Computed values

compound & space group & case & method & remark & result \\
\hline
Fe$_2$AlO$_4$ spinel & - & - & GGA-PBEsol & - & DOS within ~0.4 eV of E$_F$ 0.456 states/eV per atom; spin polarization near the Fermi level -65.14 %; maximum local spin moment 3.822 μB \\
La$_2$Mn$_3$Ir$_3$Ge$_4$ & No. 10 & +1.5% biaxial strain in (001), no Poisson relaxation & r²SCAN & - & DOS within ~0.4 eV of E$_F$ 0.546 states/eV per atom; spin polarization near the Fermi level -9.40 %; maximum local spin moment 3.368 μB \\
Ti$_4$CoAl$_7$ & No. 44 & - & GGA-PBE & - & DOS within ~0.4 eV of E$_F$ 0.626 states/eV per atom \\
Nb$_3$WNi$_4$Si$_4$ & No. 6 & -2.4% biaxial strain in (001), no Poisson relaxation & GGA-PBEsol & - & DOS within ~0.4 eV of E$_F$ 0.556 states/eV per atom; E(ε) − E(0) 27.65 meV per atom; mean biaxial stress (tension positive) -14.56 GPa \\
TaMo$_3$S$_8$ & No. 44 & uniaxially strained by +1% along [001] & vdW-DF & doubtful & DOS within ~0.4 eV of E$_F$ 0.239 states/eV per atom \\
SrCaNi$_5$Zn$_5$ & No. 35 & uniaxial [100] strain of +3%, laterally clamped & TPSS & - & DOS within ~0.4 eV of E$_F$ 0.559 states/eV per atom; E(ε) − E(0) 1.413 meV per atom; uniaxial stress (tension positive) 4.079 GPa \\
VRuN$_2$ & No. 174 & - & LDA & - & DOS within ~0.4 eV of E$_F$ 0.759 states/eV per atom \\
CdBi2O6 & P42/mnm & on the lattice of ZnBi2O6 & GGA-PBE & doubtful & DOS within ~0.4 eV of E$_F$ 0.115 states/eV per atom \\
NbW$_2$MoSi$_8$ & No. 65 & (100) biaxial strain, ε = -3% & GGA-PBEsol & doubtful: the average over energy may be far from the value at the Fermi level itself, and can even change the other way & DOS within ~0.4 eV of E$_F$ 0.218 states/eV per atom \\
ordered Fe$_2$Sb$_{0.5}$P$_{0.5}$ & No. 99 & lattice parameters set to Fe$_4$AsP values & revPBE & - & DOS within ~0.4 eV of E$_F$ 0.878 states/eV per atom; maximum local spin moment 2.333 μB \\
Hf3Nb3CN5 & P4mm & - & r²SCAN & - & DOS within ~0.4 eV of E$_F$ 0.328 states/eV per atom \\
Fe2CoPt & Pmm2 & +1.6% biaxial strain in the (001) plane & PBE+rVV10L & - & DOS within ~0.4 eV of E$_F$ 0.727 states/eV per atom; spin polarization near the Fermi level -54.12 %; maximum local spin moment 2.878 μB \\